- rhombohedral MgSn2As2 (#166): r2SCAN formation energy -0.27 eV per atom
- Ba4Zn6TlInSn8 (I-42m): PBEsol volume 26.2 Å³ per atom
- tetragonal Ni4AuAl3 (#123): PET-OMat-S (machine-learned potential) (remark: without LO-TO splitting) highest zone-center phonon 388 cm⁻¹
- orthorhombic HfSnSe4 (#44): HSE06 calculated band gap 0.83 eV